| Formula | Symmetry | Case | Method | Remark | Highest-frequency Γ mode without LO–TO splitting [cm-1] |
|---|---|---|---|---|---|
| FeCuC5N6O | I4mm | +2.4% biaxial strain in the (001) plane | GGA-PBEsol | without LO-TO splitting | 2199 |